Computed values

Crystal & Symmetry & Case & Method & Calculated band gap [eV] & measured \\
\hline
CoYC & P4$_{2}$/mmc & - & HSE06 & 0.0 & band gap 0 eV (a metal, no gap) \\
Al$_{3}$AgIr$_{2}$Zr$_{3}$ & P$\bar{6}$2m & - & M06-SX & 0.0 & - \\
Ti$_{2}$ScHfP$_{2}$ & P4mm & - & HSE06 & 0.0 & - \\
AlZr$_{2}$Y & P4/mmm & on the lattice of ScZr2Al & r²SCAN & 0.0 & - \\
Al$_{2}$SSe$_{2}$ & Imm2 & on the lattice of Ga2SSe2 & LDA & 2.1 & - \\
Hg$_{4}$SSe$_{2}$Te & R3m & - & HSE06 & 0.0 & - \\
SrZnOTe & P63mc & - & PBEsol & 1.9 & - \\
Al$_{4}$NP$_{2}$As & Pm & - & mTASK & 1.1 & - \\